Calculated properties

formula; space group; system; method; remark; energy of substitution [eV]
trigonal BaMg2Bi2; P-3m1, trigonal; antimony dopant on a bismuth site, 1-in-12 replacement; PBEsol; -; -0.32
cubic perovskite SrTiO3; -; fluorine dopant on an oxygen site, 1-in-24 replacement; PBEsol; doubtful; -0.46
trigonal Al3NPAs; P3m1, trigonal; silicon dopant on a phosphorus site, 1-in-4 replacement; LAK; doubtful: it includes the strain energy of another functional's geometry; 2.89
cubic ordered Sn0.75Si0.25C; P-43m, cubic; phosphorus dopant on a carbon site, 1-in-16 replacement; SCAN; doubtful: it includes the strain energy of another functional's geometry; 0.75
monoclinic ordered WS1.25Te0.75; Cm, monoclinic; vanadium dopant on a tungsten site (next to 5 S and 1 Te), 1-in-8 replacement; PBE+D3(BJ); -; -0.37
rhombohedral NaLiNb2O6; R3, rhombohedral; zinc dopant on a sodium site, 1-in-4 replacement; PET-OMat-S (machine-learned potential); -; 1.77
hexagonal Mo3TlTe3; P6_3/m, hexagonal; indium dopant on a thallium site, 1-in-4 replacement; TPSS; doubtful: it includes the strain energy of another functional's geometry; 0.32
tetragonal ordered Al0.5Ga0.5As; P4/mmm, tetragonal; zinc dopant on an aluminum site, 1-in-8 replacement; RPBE; doubtful: it includes the strain energy of another functional's geometry; 0.47
CuPt-type GaAs0.5Sb0.5; -; germanium dopant on an arsenic site, 1-in-7 replacement; LDA; doubtful: it includes the strain energy of another functional's geometry; 0.71
Al2Se3; Cc; I substituting for Se (site 1 of 3), 1 in 18; PET-OMat-S+D3(BJ) (machine-learned potential); -; 0.54
monoclinic Ag3In2BiO6; C2/m, monoclinic; tin dopant on an indium site, 1-in-6 replacement; PBE; doubtful: it includes the strain energy of another functional's geometry; 0.67
PtSeTe; Cm; Bi substituting for Te (site 1 of 3), 1 in 9; LDA; doubtful: it includes the strain energy of another functional's geometry; 0.18
ScTaO4; Cmmm; Hf substituting for Ta, under -3% of biaxial strain in the (100) plane ({110} on the underlying tetragonal axes), 1 in 4; PBEsol; doubtful; 0.59
V2AlC MAX phase; P63/mmc; P substituting for C, 1 in 8; r²SCAN+D3(BJ)-ATM; doubtful; 2.17
wurtzite AlAs; P6_3mc, hexagonal; silicon dopant on an aluminum site, 1-in-24 replacement; r2SCAN; doubtful: it includes the strain energy of another functional's geometry; 2.37
InGa3Se3S; P3m1; Pb substituting for In, under +2% of biaxial strain in the (0001) plane (on the ordered crystal's own axes), 1 in 4; revPBE+D3(BJ); doubtful: it includes the strain energy of another functional's geometry; 1.39
rhombohedral Zr2W2C3; R3m, rhombohedral; vanadium dopant on a tungsten site (site 1 of 2), 1-in-8 replacement; PET-OMat-S (machine-learned potential); -; -0.53
trigonal TiTaWN3; P3m1, trigonal; oxygen dopant on a nitrogen site (next to 3 Ta and 3 W), 1-in-12 replacement; PBEsol; -; 0.09
Zr2AlN; P63/mmc; P substituting for N, 1 in 8; LDA; doubtful: it includes the strain energy of another functional's geometry; 3.24
galena (PbS); Fm-3m; As substituting for S, 1 in 16; PBE; -; 1.69
SnMgTiTe4; -; bismuth dopant on a tin site in a sheet, 1-in-4 replacement; PBE; -; 0.49
tetragonal KAuF4; I4/mcm, tetragonal; chlorine dopant on a fluorine site, 1-in-16 replacement; PBEsol; doubtful: it includes the strain energy of another functional's geometry; 1.43
tetragonal Y2ScInN4; I-4m2, tetragonal; oxygen dopant on a nitrogen site (next to 1 In, 2 Sc and 3 Y), 1-in-16 replacement; MACE-MPA-0+D3(BJ) (machine-learned potential); -; -3.42
alpha-BiB3O6; C2, monoclinic; tin dopant on a boron site (3-fold site), 1-in-12 replacement; SevenNet-0 (machine-learned potential); -; 3.90
orthorhombic WTe2; Pmn2_1, orthorhombic; chlorine dopant on a tellurium site (site 3 of 4), 1-in-16 replacement; SevenNet-l3i5 (machine-learned potential); doubtful: it includes the strain energy of another functional's geometry; -0.45
tetragonal ordered Ta0.5Nb0.5C; P4/mmm, tetragonal; titanium dopant on a niobium site, 1-in-8 replacement; rev-vdW-DF2; doubtful: it includes the strain energy of another functional's geometry; -0.84
tetragonal LaCuOSe; P4/nmm, tetragonal; sulfur dopant on a selenium site, 1-in-8 replacement; PET-OMat-S (machine-learned potential); -; -0.15
alpha-Si3N4; -; sulfur dopant on a nitrogen site (site 4 of 4), 1-in-16 replacement; LDA; doubtful: it includes the strain energy of another functional's geometry; 5.10
cubic K2TaSbO6; Fm-3m, cubic; chlorine dopant on an oxygen site, 1-in-24 replacement; PBEsol; -; 4.67
MoWSSe3; P3m1; Br substituting for Se (site 3 of 3), 1 in 12; MACE-MPA-0+D3(BJ) (machine-learned potential); -; 0.46
rock salt HfN; Fm-3m, cubic; carbon dopant on a nitrogen site, 1-in-16 replacement; PBEsol; -; 1.40
Mg2SnGeO6; R3; In substituting for Sn, 1 in 4; LAK; doubtful: it includes the strain energy of another functional's geometry; 2.27